First-principles data

## beryllium–oxygen neutral-atom pair in isolation, lowest-energy state found, with respect to the isolated atoms
scalar-relativistic LDA results
remark: not checked against measurements
pair potential V(r) at r = 0.05 Å: 6743.7 eV
pair potential V(r) at r = 0.07 Å: 4334.7 eV
pair potential V(r) at r = 0.1 Å: 2624.1 eV
pair potential V(r) at r = 0.125 Å: 1867.5 eV
pair potential V(r) at r = 0.15 Å: 1383.2 eV
pair potential V(r) at r = 0.2 Å: 814.8 eV

## aluminum–potassium neutral-atom pair in isolation, lowest-energy state found, with respect to the isolated atoms
scalar-relativistic MP2 results
remark: not checked against measurements
pair potential V(r) at r = 0.125 Å: 12269.4 eV
pair potential V(r) at r = 0.15 Å: 8949.5 eV
pair potential V(r) at r = 0.2 Å: 5162.5 eV
pair potential V(r) at r = 0.25 Å: 3243.1 eV
pair potential V(r) at r = 0.3 Å: 2197.7 eV
pair potential V(r) at r = 0.35 Å: 1588.6 eV

## carbon–osmium neutral-atom pair in isolation, lowest-energy state found, with respect to the isolated atoms
scalar-relativistic PBE0 results
remark: not checked against measurements
pair potential V(r) at r = 0.5 Å: 691.5 eV
pair potential V(r) at r = 0.6 Å: 382.4 eV
pair potential V(r) at r = 0.7 Å: 216.8 eV

## an isolated pair of neutral W and Ir atoms, lowest electronic state found, relative to the separate atoms
scalar-relativistic ωB97M-V results
remark: not checked against measurements; lacks spin-orbit coupling, which matters here
pair potential V(r) at r = 1.8 Å: -0.784 eV
pair potential V(r) at r = 2 Å: -3.430 eV

## nitrogen–tantalum neutral-atom pair in isolation, lowest-energy state found, with respect to the isolated atoms
scalar-relativistic LDA results
remark: not checked against measurements; lacks spin-orbit coupling, which matters here
pair potential V(r) at r = 1.4 Å: -5.129 eV
pair potential V(r) at r = 1.5 Å: -7.427 eV

## calcium–lanthanum neutral-atom pair in isolation, lowest-energy state found, with respect to the isolated atoms
scalar-relativistic ωB97M-V results
remark: not checked against measurements
pair potential V(r) at r = 0.6 Å: 1042.3 eV
pair potential V(r) at r = 0.7 Å: 620.5 eV
pair potential V(r) at r = 0.8 Å: 395.7 eV
pair potential V(r) at r = 0.9 Å: 264.7 eV
pair potential V(r) at r = 1 Å: 179.4 eV
pair potential V(r) at r = 1.1 Å: 120.2 eV

## helium–zinc neutral-atom pair in isolation, lowest-energy state found, with respect to the isolated atoms
scalar-relativistic r2SCAN results
remark: not checked against measurements
pair potential V(r) at r = 1.2 Å: 5.700 eV
pair potential V(r) at r = 1.3 Å: 4.067 eV
pair potential V(r) at r = 1.4 Å: 2.987 eV
pair potential V(r) at r = 1.5 Å: 2.244 eV
pair potential V(r) at r = 1.6 Å: 1.713 eV
pair potential V(r) at r = 1.8 Å: 1.027 eV

## an isolated pair of neutral Rb and Mo atoms, lowest electronic state found, relative to the separate atoms
scalar-relativistic PBE0 results
remark: not checked against measurements
pair potential V(r) at r = 1.4 Å: 38.55 eV
pair potential V(r) at r = 1.5 Å: 26.16 eV
pair potential V(r) at r = 1.6 Å: 17.68 eV
pair potential V(r) at r = 1.8 Å: 8.312 eV
pair potential V(r) at r = 2 Å: 4.222 eV
pair potential V(r) at r = 2.2 Å: 2.142 eV

## cadmium–gold neutral-atom pair in isolation, lowest-energy state found, with respect to the isolated atoms
scalar-relativistic PBE0 results
remark: not checked against measurements
pair potential V(r) at r = 1.5 Å: 36.60 eV
pair potential V(r) at r = 1.6 Å: 23.33 eV
pair potential V(r) at r = 1.8 Å: 8.815 eV
pair potential V(r) at r = 2 Å: 2.625 eV
pair potential V(r) at r = 2.2 Å: 0.120 eV
pair potential V(r) at r = 2.4 Å: -0.765 eV

## selenium–ruthenium neutral-atom pair in isolation, lowest-energy state found, with respect to the isolated atoms
scalar-relativistic Hartree-Fock results
remark: not checked against measurements
pair potential V(r) at r = 0.7 Å: 702.9 eV
pair potential V(r) at r = 0.8 Å: 435.8 eV
pair potential V(r) at r = 0.9 Å: 276.6 eV
pair potential V(r) at r = 1 Å: 176.5 eV
pair potential V(r) at r = 1.1 Å: 111.8 eV
pair potential V(r) at r = 1.2 Å: 70.91 eV

## strontium–tellurium neutral-atom pair in isolation, lowest-energy state found, with respect to the isolated atoms
scalar-relativistic Hartree-Fock results
remark: not checked against measurements
pair potential V(r) at r = 0.7 Å: 1006.7 eV
pair potential V(r) at r = 0.8 Å: 610.9 eV
pair potential V(r) at r = 0.9 Å: 386.3 eV
pair potential V(r) at r = 1 Å: 255.9 eV
pair potential V(r) at r = 1.1 Å: 175.6 eV
pair potential V(r) at r = 1.2 Å: 122.8 eV

## an isolated pair of neutral Ni and Cu atoms, lowest electronic state found, relative to the separate atoms
scalar-relativistic PBE0 results
remark: not checked against measurements
pair potential V(r) at r = 0.25 Å: 8541.1 eV
pair potential V(r) at r = 0.3 Å: 5530.5 eV
pair potential V(r) at r = 0.35 Å: 3788.6 eV
pair potential V(r) at r = 0.4 Å: 2572.1 eV
pair potential V(r) at r = 0.45 Å: 1757.3 eV
pair potential V(r) at r = 0.5 Å: 1231.3 eV